formula, space group, system, theory, remark, result
PH3 on OCH3-functionalized α-cristobalite SiO2(101) (4.9 OCH3 per nm²), -, "coverage 0.61 per nm², intact", r2SCAN+rVV10, not checked against measurements, "E_slab+ads − E_slab − E_ads,free -0.20 eV"
single Cu atom adsorbed on the Co(0001) surface at 1/4 ML Cl coverage, -, -, RPBE, "the same calculation in r2SCAN+rVV10 missed its lab check on metal adatoms; a lower site may have been missed; the adatom is metastable, as it's lower once it enters or rearranges the surface; the added element's arrangement is assumed", adsorption energy referenced to the isolated gas-phase atom (negative if bound) -2.233 eV
thermal ALD cycle Rh(acac)(CO)2 / purge / O2 / purge for Rh on Rh(100), -, "doses: 10 Pa for 2 s then 100 Pa for 10 s, with 5 s purges, acac: acetylacetonate", a mean-field microkinetic model on rev-vdW-DF2 (worse than guessing on published processes), "this model missed its lab check; the model has no sink for the precursor's carbon, so any that stays limits growth; saturation is unsure, as dense layers rebuild the surface; self-limited growth; the cycles swing, perhaps falsely, and their mean is taken", net areal density of Rh atoms added per cycle at 100 °C 2.0 atoms/nm²
TiAl, P4/mmm, "free-standing 1.27 nm diameter [001] nanowire, indices of the four-atom cell, 32 atoms per repeat, as Al16Ti16", DFT-r2SCAN, "magnetic here, unlike the bulk, perhaps spuriously", "mean change in bond length after relaxation, relative to the as-cut structure -1.2 %; maximum internuclear distance across the wire 11.3 angstrom"
polar orthorhombic (Pca21) HfO2 with Ba on 3.12% of the cation sites and Ta on 6.25% of the cation sites, -, "stress-free, one quasi-random Hf29Ta2BaO64 cell, lowest unconstrained path found for polarization reversal in 32 formula units", HSE06 on r2SCAN+rVV10 geometries, not checked against measurements, activation barrier for ferroelectric switching 56.3 meV per formula unit
perovskite CaTiO3 with 2 Nd for Ca and 2 Al for Ti in 8 formula units, -, "one quasi-random cell, stress-free, space group Pm, pseudocubic axes a ≤ b ≤ c, single domain at 0 K and fixed strain", r2SCAN+rVV10 with PBEsol's Born charges and ε∞, "this method missed its lab check; the perovskite cell's tilts and polarity may come from its cation order; the cell is polar, so this may be a frozen ferroelectric's response; r2SCAN+rVV10 overestimates undoped CaTiO3's permittivity", effective dielectric constant along the a axis over a ±1 MV/cm field range 103; induced dipole moment per unit volume along a at 1 MV/cm 9.01 μC/cm²; energy-storage density W at E = 1 MV/cm (E ∥ a) 3.56 J/cm³
wurtzite-type ZnO with sodium substituted on 4.17% and yttrium on 4.17% of the cation sites, -, "stress-free, one quasi-random Zn44Na2Y2O48 cell, lowest unconstrained path found for polarization reversal in 48 formula units", DFT (LDA), not checked against measurements, activation barrier for ferroelectric switching 59.5 meV per formula unit
single Cu atom adsorbed on the Pt(111) surface at 1/4 ML I coverage, -, -, transition-state theory on PBEsol, "not checked against measurements; the search for paths was incomplete; the added element's arrangement is assumed; the prefactor is assumed, and may be tenfold off", "rate constant k_hop(25 °C) per path, easiest direction 7e+06 s⁻¹; rate constant k_hop(100 °C) per path, easiest direction 1.4e+08 s⁻¹; rate constant k_hop(250 °C) per path, easiest direction 4.4e+09 s⁻¹; rate constant k_hop(400 °C) per path, easiest direction 3.2e+10 s⁻¹"